When LaHg3Al in I4mm (+0.5% biaxial strain in the (001) plane) is calculated with HSEsol, the density of states within about 0.2 eV of the Fermi energy is 0.328 states/eV per atom. When CaS₂ in No. 71 is calculated with PBEsol+D3(BJ), the computed VBM–CBM gap is 0.00 eV. When Mg₆TiO₈ in No. 225 is calculated with LDA (remark: without LO-TO splitting), the highest Γ-point phonon frequency is 668 cm-1. We ran PET-OMAD-S (machine-learned potential) on B19 MoRh in No. 51 (remark: without LO-TO splitting) and found that its highest Γ-point phonon frequency is 212 cm-1.